Computed values

Task: estimate the DFT (PBE) result for YSc2N3 in Cmcm, No. 63 (uniaxial strain ε = -2.25% along [010]).
Answer: maximum distance from N to its first-shell neighbors 2.363 Å and average lateral strain 0.924 %

Q: What does PBE+D3(BJ) give for AlB2N3 in Amm2, No. 38 (at 4 GPa)?
A: The maximum distance from N to its first-shell neighbors is 1.646 Å and the relative volume variation is -9.299 %.